Q: What does DD-PBE0 on HSE06 geometries give for Al-site K (K_Al) in 2H-aluminum nitride (charge -1, spin 1/2, about Cs symmetry, nucleus: N with 4 Al at 1.86 to 1.90 Å, 2.73 Å from the atom with the most spin, mean of 2 alike)?
A: The isotropic part of the nitrogen-14 hyperfine tensor is 4.62 MHz, the ¹⁴N dipolar HFCC A_dip (A∥ = A_iso + 2A_dip) is 2.66 MHz, the ¹⁴N nuclear quadrupole coupling constant is -0.23 MHz and the site spin magnetisation (Voronoi-cell integration) is 0.045 electrons.

Q: What does HSE06 give for Al on Si's site next to Hf on Si's site in beta-Si3N4 (space group P63/m) (charge 0, spin 1/2, about Cs symmetry, nucleus: N with 1 Si at 1.72 Å, 1 Al at 1.86 Å and 1 Hf at 2.02 Å, with the most spin)?
A: The isotropic part of the nitrogen-14 hyperfine tensor is 20.0 MHz, the ¹⁴N dipolar HFCC A_dip (A∥ = A_iso + 2A_dip) is 33.3 MHz, the ¹⁴N nuclear quadrupole coupling constant is 5.02 MHz, the asymmetry of the EFG tensor is 0.43, the site spin magnetisation (Voronoi-cell integration) is 0.690 electrons and the l = 0 projected spin population in the atom's PAW sphere is 0.016 electrons.